According to HSE06-D3(BJ)//r²SCAN+rVV10 with a ωB97M-V cluster correction, the etch step H2O2(g) → H2O (near the surface, with no covalent bond to it) + O (on its neighbour Si and a further Si), with the surface's Si-Si parted (the first reaction of H2O2 near the Si-Si back bond of (*Ge)(*Si)(*SiH)SiH; Ge in place of one of the site's Si neighbours) on Si(100)-(2×1), with one H on each dimer atom (1.18 nm² cell) (remark: not checked against measurements) has an adsorption energy before reaction (negative if bound) of -0.25 eV and a reaction energy (from the separated reactants to the product) of -5.04 eV.